isolated Cu adatom on Al(111) under 3% biaxial compressive strain; transition-state theory on PBEsol with r²SCAN+rVV10's prefactor (remark: not checked against measurements; only a scale, as the barrier is under 3 kT); hopping rate per path in the easiest direction at 25 °C 8.9e+11 s⁻¹; hopping rate per path in the easiest direction at 100 °C 1.1e+12 s⁻¹; hopping rate per path in the easiest direction at 250 °C 1.3e+12 s⁻¹; hopping rate per path in the easiest direction at 400 °C 1.5e+12 s⁻¹
single Mn adatom on unpassivated W-terminated WC(0001); transition-state theory on rev-vdW-DF2 with r²SCAN+rVV10's prefactor (remark: the same calculation in r2SCAN+rVV10 missed its lab check on barriers; functionals disagree on its spin); hopping rate per path in the easiest direction at 25 °C 4.5e+08 s⁻¹; hopping rate per path in the easiest direction at 100 °C 2.2e+09 s⁻¹; hopping rate per path in the easiest direction at 250 °C 1.4e+10 s⁻¹; hopping rate per path in the easiest direction at 400 °C 3.7e+10 s⁻¹
lone W adatom on two epitaxial Nb monolayers strained to the in-plane lattice of the underlying Ta(110); transition-state theory on PBEsol with r²SCAN+rVV10's prefactor (remark: not checked against measurements; the added element's arrangement is assumed); hopping rate per path in the easiest direction at 25 °C 1100 s⁻¹; hopping rate per path in the easiest direction at 100 °C 78000 s⁻¹; hopping rate per path in the easiest direction at 250 °C 9.7e+06 s⁻¹; hopping rate per path in the easiest direction at 400 °C 1.4e+08 s⁻¹
Pt adatom/4H-SiC(0001):H (one H on each outermost Si); transition-state theory on HSE06//r²SCAN+rVV10 with r²SCAN+rVV10's prefactor (remark: the same calculation in r2SCAN+rVV10 missed its lab check on barriers; it has partly or wholly broken a bond of the surface); hopping rate per path in the easiest direction at 25 °C 5.3e+07 s⁻¹; hopping rate per path in the easiest direction at 100 °C 4.5e+08 s⁻¹; hopping rate per path in the easiest direction at 250 °C 5e+09 s⁻¹; hopping rate per path in the easiest direction at 400 °C 1.9e+10 s⁻¹